DFT results

With DFT (r2SCAN), we obtain for Y on the Si site in α-silicon nitride [#159] (6c site, 4-fold coordinated by nitrogen, average site–N distance 1.74 Å) (remark: this charge state isn't settled) a closest yttrium–nitrogen distance, charge state +3 of 2.20 Å and a distance of the Y atom from the lattice site, charge +3 of 2.13 Å.